crystal, system, method, remark, kinetic energy of the reflected H [eV], share of its energy that the reflected H keeps [%]
clean Si(100) surface with the p(2×2) buckled-dimer reconstruction, "one impact of a neutral 25 eV H atom, θi = 0° from the normal, aim point 0.1 Å off the topmost Si, impact parameter b = 0.10 Å (top Si) and 1.82 Å (Si, 1.4 Å deep), T_slab = 0 K", PBEsol molecular dynamics, "not checked against measurements; the pseudopotentials make the closest collision's repulsion too low; one trajectory, not a mean", 21.47, 85.9